Calculated properties

Within PBEsol ΔSCF on r2SCAN geometries, a S(O)-N(i) pair in monoclinic hafnium oxide in P2_1/c (charge -3, on the O site with 3 Hf at 2.04 to 2.14 Å, atom: S with 3 Hf at 2.32 to 2.51 Å and 6 O at 2.66 to 2.95 Å, part of the defect) (remark: such values missed their lab check, which had only other elements) is found to have a ΔEB(S 2p) relative to S_O (q = 0) of -0.70 eV. low-density amorphous InGaZnO4 (mass density 5.53 g/cm³) containing an H_i defect (OH species in charge state -1, O–Zn bond length 1.96 Å, O–In bond length 2.14 Å, nonbonded H···O 1.8 Å to the next O) was studied in r2SCAN (remark: a learned potential made the glass; this method's wavenumbers just missed their lab check), where its harmonic O-H stretching frequency equals 3300 cm-1, its interatomic distance of the O–H bond equals 0.987 Å and its H Bader charge equals 0.60 e. Within HSE06 on r2SCAN+rVV10 geometries, GaN, layered hexagonal, buckling suppressed by constraint, Lu dopant on 8.33% of cation sites (in-plane cell vectors of the wurtzite phase's (0001) plane scaled by -1% biaxial strain, one special quasi-random Ga44Lu4N48 cell) (remark: this method missed its lab check) is found to have a calculated energy band gap (counting any defect levels) of 3.28 eV. Within rev-vdW-DF2, the reaction AlCpCl2* → AlCpCl* + Cl* on Al/Co-terminated CoAl(110) (remark: this method puts whole depositions too far uphill) is found to have a ΔE of reaction with adsorbates at infinite separation of -0.15 eV. the Σ75 (7-51)[11-2] symmetric tilt grain boundary in bcc W was studied in r2SCAN, where its minimum W–W separation equals 2.43 Å. Within ωB97M-V//ωB97X-D3(BJ), the gas-phase dissociative ionization e⁻ + BCl2(OSiMe3) → BCl2⁺ + OSiMe3 + 2 e⁻ (remark: not checked against measurements) is found to have a thermochemical threshold at 0 K of 13.77 eV. Within optB88-vdW//rev-vdW-DF2, the reaction SiBrI* → SiBr* + I* on Si/Ti-terminated C54-TiSi2(131) (axes a < b < c) (remark: not checked against measurements; a bond is so stretched that an adsorbate may be little more than its pieces) is found to have a ΔE of reaction with adsorbates at infinite separation of 0.26 eV. Within rev-vdW-DF2 on r2SCAN+rVV10 geometries, the reaction Si-O + H2 → Si-H + H-O of one molecule with one Si-O bond in SiOCN (amorphous, 11 at% H, model formula Si40O40N18C10H14) (at one 1.68 Å bond picked for a low transition state, with the attacked Si bonded to 2 O, 1 N and 1 C, and the leaving O to 2 Si at an angle of 153° to the bond) (remark: barely checked against measurements; the glass is a bond-switching model; probably about 0.2 eV too low, to judge by coupled cluster on molecules) is found to have a transition state energy ETS (referenced to the free gas and pristine glass) of 1.76 eV and a reaction barrier measured from the molecule's most stable state beside the bond of 1.88 eV. Within r2SCAN ΔSCF on HSE06 geometries, a Si atom (bonded to 4 N at 1.67 to 1.76 Å; 2.2 Å from the defect's centre; 1.7 Å into the amorphous Si3N4 from the interface) at an N dangling bond (backed by two Si) with added F (charge 0; at the interface) in a stack of Si3N4 on Si(001) (remark: atoms' shifts narrowly missed their lab check; one small model of the interface; the frozen core made Si's shifts 12% too large in test molecules; includes this model's interface dipole) is found to have a Si 2p CLS vs. the average BE inside defect-free Si of 2.90 eV. Within r2SCAN-D4//ωB97X-D3(BJ), the gas-phase dissociative electron attachment e⁻ + Nb(NtBu)(OH) → Nb(OH) + NtBu⁻ (remark: not checked against measurements; a ground state's spin is unsure) is found to have a thermochemical threshold at 0 K of 4.89 eV. Within r2SCAN+rVV10, Ce-doped t-HfO2 (P42/nmc, 3.12% Ce on cation sites) (no applied stress, one SQS realization with cell contents Hf31CeO64) (remark: not checked against measurements) is found to have a Hill bulk modulus, BH of 207 GPa and a shear modulus G (VRH) of 73 GPa. Ru(cymene)(chd) adsorbed on Ru(10-15) (chd: 1,3-cyclohexadiene, cymene: p-cymene) was studied in detailed balance with unit sticking on RPBE//rev-vdW-DF2 (remark: the same calculation in rev-vdW-DF2 missed its lab check on binding energies), where its log10 of the thermal desorption rate constant k_des in s⁻¹ at 200 °C equals -3.5, its log10 of the thermal desorption rate constant k_des in s⁻¹ at 300 °C equals 0.5 and its log10 of the thermal desorption rate constant k_des in s⁻¹ at 400 °C equals 3.3. Within PBEsol, a coherent rutile TiO2/SiO2 multilayer with periodic (001) stacking (single-domain C2/m phase at 0 K, repeating sequence of 5 and 1 cation layers, strain clamped at the stress-free state, undistorted rutile axes with a ≤ b) (remark: the same calculation in r2SCAN+rVV10 missed its lab check; undoped rutile TiO2 comes out much too soft) is found to have a smallest principal component of the static permittivity tensor of 69.7, an intermediate principal static relative permittivity of 88.3 and a maximum static dielectric eigenvalue ε_max of 150. the reaction Ni(EtCp)* → Ni(cyclo[C(CHCH3)CHCHCHCH])* + H* on Al/Ni-terminated NiAl(110) was studied in harmonic transition-state theory on optB88-vdW//rev-vdW-DF2 (remark: the same calculation in rev-vdW-DF2 missed its lab check on barriers), where its log₁₀ of the forward rate constant kf (s⁻¹) at 200 °C equals 3.3, its log₁₀ of the forward rate constant kf (s⁻¹) at 300 °C equals 5.0, its log₁₀ of the forward rate constant kf (s⁻¹) at 400 °C equals 6.2 and its common logarithm of the rate constant of the back reaction in s⁻¹ per site, at 300 °C and unit coverages equals 10.0. Within DD-PBE0 + transition-state theory with r2SCAN prefactors, an O vacancy in amorphous In-Ga-Zn oxide (In:Ga:Zn = 2:1:2) (mean over samples) (remark: a learned potential made the glass; not checked against measurements) is found to have a log10 D_eff [cm²/s] (T = 100 °C, EF = CBM, trapping at q = 0) of -23.1, a log10 D_eff [cm²/s] (T = 200 °C, EF = CBM, trapping at q = 0) of -18.5, a log10 D_eff [cm²/s] (T = 300 °C, EF = CBM, trapping at q = 0) of -15.4 and a log10 D_eff [cm²/s] (T = 400 °C, EF = CBM, trapping at q = 0) of -13.3. nitrogen incorporated in place of oxygen in an amorphous oxide of In, Ga and Zn in the atomic ratio 2:1:1 (O site, first coordination shell in the undefected structure: 3 In at 2.02, 2.06, 2.12 Å) was studied in DD-PBE0 (remark: a learned potential made the glass; not checked against measurements, and a related check on crystals missed; a single hole may be bound too weakly; one site in one model), where its effective correlation energy U equals -0.29 eV. A Cl atom (in BClHO; bonded to B) of the adsorbed product of the step O-BCl2* + H2O → O-BCl(OH)* + HCl (earlier: BCl3 binds at O-H and loses Cl as HCl) on α-cristobalite SiO2(101) with 4.9 Q³ silanols/nm² (surface coverage 0.61 nm⁻²) was studied in r2SCAN+rVV10 (remark: the product may have lower forms), where its Cl–B bond length equals 1.78 Å and its height relative to the topmost heavy atom of the surface before adsorption equals 1.5 Å. Within transition-state theory on r2SCAN+rVV10, the reaction Hf(NMe2)4 → C8H23HfN4* + H* (by C-H scission; Hf(NMe2)4 = tetrakis(dimethylamido)hafnium) at a full inhibitor layer of acetylacetone (enol) (bound by Hacac → C5H7O2* + ½ H2; 3.3 per nm²), less one molecule per cell, on pristine Mo(110) (1.54 nm² supercell, gas pressure 10 Pa) (remark: not checked against measurements; assumes that the H is carried off; from a constrained structure, not a true saddle; with estimated vibrations) is found to have a log10 of the net rate per site in s⁻¹ at 150 °C, for this reaction in the absence of competing ones of -4.7, a log10 of the net rate per site in s⁻¹ at 250 °C, for this reaction in the absence of competing ones of -5.0 and a log10 of the net rate per site in s⁻¹ at 350 °C, for this reaction in the absence of competing ones of -5.2. Within ωB97M-V//r2SCAN+rVV10, MeNH2 adsorbed on hydroxylated α-Al2O3(0001), with 15.3 bridging OH per nm² (adsorbed without dissociation, 0.73/nm²) (remark: not checked against measurements) is found to have an adsorption energy, defined as E(adsorbate/surface) − E(surface) − E(free adsorbate) of -0.56 eV. Mo(N(CH3)2)3(NH3) adsorbed on Mo/N-terminated β-Mo2N(001) was studied in optB88-vdW//rev-vdW-DF2 (remark: the same calculation in rev-vdW-DF2 missed its lab check), where its formation energy w.r.t. Mo(s) + CH4(g) + NH3(g) + H2(g) equals 2.33 eV. a free pair of neutral arsenic and tin atoms (lowest-energy state found, zero impact parameter, as a function of c.m. collision energy) was studied in scalar-relativistic MP2 (remark: not checked against measurements), where its minimum interatomic separation R_min in a collision at 1 eV equals 1.866 Å, its minimum interatomic separation R_min in a collision at 3 eV equals 1.784 Å, its minimum interatomic separation R_min in a collision at 10 eV equals 1.617 Å, its minimum interatomic separation R_min in a collision at 30 eV equals 1.398 Å, its minimum interatomic separation R_min in a collision at 100 eV equals 1.129 Å and its minimum interatomic separation R_min in a collision at 300 eV equals 0.899 Å. Sb on Si's site at the intrinsic stacking fault on (111) in Si in Fd-3m (charge +1) was studied in r2SCAN (VASP), where its Bader charge of Sb at the site nearest the fault plane equals -0.4 e, its d_min(Sb–Si) at the site closest to the fault plane equals 2.563 Å, its off-site shift Δr(Sb) at the site closest to the fault equals 0.01 Å, its Bader charge on Sb in the bulk-like region far from the fault equals -0.4 e, its d_min(Sb–Si) far from the fault equals 2.558 Å and its off-site shift Δr(Sb) at a site remote from the fault equals 0.00 Å. Within RPBE//rev-vdW-DF2, SiF3 adsorbed on Si-terminated Mo3Si(110) (remark: the same calculation in rev-vdW-DF2 missed its lab check) is found to have a formation energy taking HF(g), SiH4(g) and H2(g) as reference states of -3.78 eV. β-Ga2O3 (C2/m) with Ta on 4.17% of the Ga sites (1.6×10²¹ cm⁻³) (periodic array of neutral dopants, site beside 6 O, at the undoped r2SCAN lattice, no spin-orbit coupling) was studied in r2SCAN (remark: not checked against measurements), where its mean energy of the second-lowest majority-spin Ta d level in the conduction band (above the valence band edge) equals 4.77 eV, its bottom of the second-lowest majority-spin Ta d level in the conduction band (above the valence band edge) equals 4.61 eV, its top of the second-lowest majority-spin Ta d level in the conduction band (above the valence band edge) equals 5.00 eV, its filling of the second-lowest majority-spin Ta d level in the conduction band equals 0.0 % and its share on Ta of the second-lowest majority-spin Ta d level in the conduction band equals 69 %.